transition-state theory on optB88-vdW//r²SCAN+rVV10 run on bare Mo(110) surface, reaction MoO2Cl2 → MoO2Cl* + Cl* at a full inhibitor layer of bis(dimethylamino)dimethylsilane (bound by SiMe2(NMe2)2 → SiC6H17N2* + ½ H2; 2.0 per nm²), less one molecule per cell,, 1.54 nm² supercell, gas pressure 10 Pa (remark: not checked against measurements; an upper limit; with estimated vibrations) finished: log10 of the reaction probability at 400 °C = 0.0